First-principles data

C-decorated 52.2° Σ75 (3 -4 0)/(2 -11 10) asymmetric GB of CsCl-structured RuAl, most stable arrangement found, 1.5 solute atoms per nm² | r2SCAN (remark: not checked against measurements) | mean segregation energy E_seg per solute atom referenced to the lowest-energy site in bulk RuAl (negative = favorable): -1.50 eV